Calculated properties

Formula & Space group & System & Theory & Remark & Result \\
\hline
CuZnBi & F-43m, No. 216 & tellurium at the bismuth position (TeBi), Te doping level: 12.5% & r2SCAN meta-GGA & - & lattice constant a 6.221 Å; mean distance from the doped site to its 4 nearest neighbours 2.639 Å; change in volume per atom -0.202 % \\
Y6TaNbO14 & C2/m, No. 12 & neutral oxygen monovacancy (VO) (site 1 of 5), 44-atom supercell & DD-PBE0 & - & calculated widest gap near the Fermi level 2.739 eV; calculated gap between filled and empty levels 2.452 eV \\
Y2Pd2Au & P4/mbm & (100) surface, 3.7 Å film & rMS-RPBEl & doubtful: it includes the strain energy of another functional's geometry & surface energy 1.27 J/m2 \\
CoPtNi2 (100) & I4/mmm, No. 139 & d_slab = 3.6 Å & PBEsol+SOC & - & density of states within about 0.2 eV of the Fermi level 1.601 states/eV per atom; largest spin moment on one atom 1.980 μB; largest orbital moment on one atom, in size 0.097 μB \\
ZrSnS4 & Pmn2_1, No. 31 & - & r2SCAN+SOC & - & calculated band gap 0.41 eV \\
Hf2Ti2Al3 & Cmmm, No. 65 & - & DFT-LDA & - & density of states within about 0.4 eV of the Fermi level 0.631 states/eV per atom \\
ZrTiAs2Te2 & Imm2, No. 44 & neutral zirconium antisite on the titanium site (ZrTi), 30-atom cell, chemical potentials of the pure elements & DFT (PBEsol) & - & formation energy -0.49 eV \\
Sr2Pt2InSn3 & P1, No. 1 & - & r2SCAN meta-GGA & - & density of states within about 0.4 eV of the Fermi level 0.337 states/eV per atom \\